First-principles data

CaHf15C8N8(010) slab in Pm by r2SCAN meta-GGA -> r2SCAN molecular adsorption energy of CH4 -0.13 eV